Simulation summary

PrKTe2 [R-3m]
functional: r2SCAN with spin–orbit coupling
600 K intrinsic carrier concentration: 2.9e+14 cm^-3
900 K intrinsic carrier concentration: 3.7e+16 cm^-3

AgLaBaS3 [Pnma]
functional: r2SCAN+rVV10
rms atomic displacement of silver per Cartesian direction at 298 K: 0.115 Å
rms atomic displacement of barium per Cartesian direction at 298 K: 0.112 Å
rms atomic displacement of lanthanum per Cartesian direction at 298 K: 0.089 Å
rms atomic displacement of sulfur per Cartesian direction at 298 K: 0.099 Å

AlRhZrMg [F-43m]
functional: DFT-r2SCAN
average longitudinal optical (LO) phonon energy: 28 meV

NbInS2 [P-6m2]
functional: DFT-r2SCAN
energy of the highest-frequency phonon mode: 53 meV

PrPS [Pnma], at a temperature of 300 K
functional: DFT-r2SCAN
third-order force as a percentage of the second-order force for classical thermal displacements: 17
percent of heat-carrying phonon scattering due to four-phonon processes: 4
percentage contribution of tunneling to thermal conductivity: 3

MgSb2Te4 [R-3m]
functional: r2SCAN+rVV10
frequency of the highest phonon mode: 242 cm-1
maximum ω_LO(Γ): 242 cm-1
arithmetic mean of the phonon frequencies: 103 cm-1
equivalent Debye temperature for the first phonon frequency moment: 197 K
widest gap in the phonon density of states: 0 cm-1
zero-point vibrational energy: 19.1 meV per atom

LaPdHg [P-62m]
functional: DFT-r2SCAN
T_c using a Morel–Anderson pseudopotential μ* of 0.10: 1.4 K
T_c using a Morel–Anderson pseudopotential μ* of 0.16: 0.49 K

NaCl-type SrS
functional: r2SCAN+rVV10
mean onsite force constant of the strontium atoms: 87 N/m
mean onsite force constant of the sulfur atoms: 82 N/m